Simulation summary

formula & space group & case & theory & remark & result \\
\hline
orthorhombic germanium disulfide & Fdd2, orthorhombic & electron carriers & r2SCAN + spin-orbit coupling & - & Seebeck coefficient at 300 K (doping 1e+18 per cm³) -633 μV/K; Seebeck coefficient at 300 K (doping 1e+19 per cm³) -435 μV/K; Seebeck coefficient at 300 K (doping 1e+20 per cm³) -238 μV/K; Seebeck coefficient at 300 K (doping 1e+21 per cm³) -61 μV/K \\
Cr$_{2}$VS$_{4}$ & Cm, monoclinic & - & r2SCAN and HSE06 & - & strongest infrared line 258 cm-1; strongest infrared line's intensity 359 km/mol; total infrared intensity 1980 km/mol; highest polar longitudinal frequency 391 cm-1 \\
CaBeB$_{2}$O$_{5}$ & P2$_{1}$/c, monoclinic & - & r²SCAN & without LO-TO splitting & top optical phonon 1440 cm-1 \\
LaI3 & Cmcm & - & r2SCAN+rVV10 and r2SCAN & - & mean longitudinal polar phonon 18 meV \\